Calculated properties

When ZrTa4C5 [Immm, No. 71] is calculated with MACE-MPA-0 (machine-learned potential), the lowest optical-branch frequency at the BZ center (negative for an imaginary mode) is 90.28 1/cm.
We ran PBE+D3(BJ) on MgCdCl4 [C2/m, No. 12] and found that its mean spacing of neighbouring layers is 5.834 Å.